{"compound": "Y3Au5", "space_group": "No. 189", "method": "HSE06", "volume [Å³ per atom]": 22.2}
{"compound": "Hf5FeSb2", "space_group": "No. 15", "system": "Mo(Fe), 1-in-4 replacement", "method": "N12", "density of states within about 0.4 eV of the Fermi level [states/eV per atom]": 0.903}
{"compound": "AuNbS3", "space_group": "P21/m", "method": "LDA", "density of states within about 0.2 eV of the Fermi level [states/eV per atom]": 0.089}
{"compound": "Ta6Cr5Mn", "space_group": "Immm", "system": "(001) surface, 13.0 Å film", "method": "r2SCAN", "surface energy [J/m²]": 3.10}